Computed values

1. SnInCdAu2 (P-6m2, hexagonal): PBE volume 24 A^3/atom